DFT results

Sn₂STe (No. 8), -2% [100] uniaxial strain by PBE (remark: doubtful) => E_strained − E_unstrained 2.886 meV atom⁻¹, σ (uniaxial, tension positive) -0.006 GPa
Ga₂In₂Se₃Te (No. 156), +1.5% [11̄00]/[0001] shear strain by SevenNet-0+D3(BJ) (machine-learned potential) => E_strained − E_unstrained 0.127 meV atom⁻¹, stress in shear 0.096 GPa
Ti₂Zr (No. 191), (0001)-plane biaxial strain: +1% by SevenNet-0 (machine-learned potential) => E_strained − E_unstrained 0.664 meV atom⁻¹, mean biaxial stress (tension positive) 0.546 GPa
Al₃InO₆ (No. 146), (0001)-plane biaxial strain: -2% by PBEsol+D3(BJ) => E_strained − E_unstrained 12.16 meV atom⁻¹, mean biaxial stress (tension positive) -10.66 GPa
Ta3N5 (Imm2), +3% biaxial strain in the (001) plane by PET-OMAD-S+D3(BJ) (machine-learned potential) => E_strained − E_unstrained 31.00 meV atom⁻¹, mean biaxial stress (tension positive) 14.02 GPa
TaNb2Ru9 (P-3m1), -2.4% biaxial strain in the (10-10) plane, other dimensions held by PET-OMat-S (machine-learned potential) => E_strained − E_unstrained 35.00 meV atom⁻¹, mean biaxial stress (tension positive) -16.84 GPa
SnTiSr₂O₆ (No. 99), (001)-plane biaxial strain: +2.25% by MACE-MPA-0 (machine-learned potential) => E_strained − E_unstrained 11.83 meV atom⁻¹, mean biaxial stress (tension positive) 6.126 GPa
HgZn₂CdSe₂Te₂ (No. 35), +2.25% [010]/[100] shear strain by Stillinger-Weber (force field) => E_strained − E_unstrained 0.857 meV atom⁻¹, stress in shear 0.436 GPa
ZnCdMg₂O₄ (No. 123), +2% biaxial strain in (110), no Poisson relaxation by PBEsol => E_strained − E_unstrained 9.066 meV atom⁻¹, mean biaxial stress (tension positive) 6.851 GPa
tetragonal BaTiO3 (P4mm), +2% biaxial strain in the (110) plane, other dimensions held by MACE-MPA-0+D3(BJ) (machine-learned potential) => E_strained − E_unstrained 9.548 meV atom⁻¹, mean biaxial stress (tension positive) 5.492 GPa
SnCaSe₂ (No. 166), (112̄0)-plane biaxial strain: +2.25% by SevenNet-l3i5 (machine-learned potential) => E_strained − E_unstrained 6.586 meV atom⁻¹, mean biaxial stress (tension positive) 1.650 GPa
NbTaN₂ (No. 25), (100)-plane biaxial strain: -1.2% by PET-MAD-S 1.6 (machine-learned potential) => E_strained − E_unstrained 6.382 meV atom⁻¹, mean biaxial stress (tension positive) -7.935 GPa
Pb₂Co₃Fe₃C₂ (No. 47), +1.5% biaxial strain in (100), no Poisson relaxation by SevenNet-0 (machine-learned potential) => E_strained − E_unstrained 5.214 meV atom⁻¹, mean biaxial stress (tension positive) 4.414 GPa
In6AlAs7 (Cm), +0.8% uniaxial strain along [100] by PBEsol => E_strained − E_unstrained 0.302 meV atom⁻¹, σ (uniaxial, tension positive) 0.440 GPa
GeSi2N4 (Pm), +2% biaxial strain in the (001) plane, other dimensions held by PBE (remark: doubtful) => E_strained − E_unstrained 12.83 meV atom⁻¹
CuAu-I ordered InGaAs2 (P-4m2), +2% uniaxial strain along [110] by LDA (remark: doubtful: it includes the strain energy of another functional's geometry) => E_strained − E_unstrained 3.664 meV atom⁻¹